DFT results

HfZr2Pt3Zn3 [Amm2] was studied in BLYP (remark: doubtful: it includes the strain energy of another functional's geometry), where its energy of mixing from ZrPtZn and HfPtZn in the P-62m structure equals -0.392 meV/atom.